DFT results

When an O atom (neighbours Ga at 1.77 Å (which has 4 O), Zn at 2.03 Å (4 O), In at 2.14 Å (5 O)) in low-density amorphous InGaZnO4 (4.75 g/cm³) (non-defective cell, melt-quench realization 3, spectrum broadened by 1 eV, photon energies calibrated using the experimental ZnO peak) is calculated with r2SCAN with half a core hole (remark: such values missed their lab check; a learned potential made the glass), the O K-edge absorption onset at a cross section of 0.25 Mb is 531.72 eV, the O K-edge XAS centroid (528–548 eV) is 538.78 eV, the E_peak (O K-edge XAS, peak 1 of 2) is 536.4 eV and the hν at the 2nd of 2 O K-edge absorption maxima is 543.0 eV.